Calculated properties

defect stannite HgIn2Te4, cell and ions relaxed in r2SCAN+rVV10
functional: PBEsol with ACBN0's U's
calculated energy gap: 0.89 eV
lab value: band gap = 0.9 eV (defect stannite, single crystal, 300 K, direct, E perpendicular to c, electroreflectance)

ZrSeS (space group P3m1)
functional: r2SCAN0
calculated energy gap: 2.30 eV
lab value: ZrSeS (P-3m1): band gap = 1.46 eV (single crystal, n-type, approximate)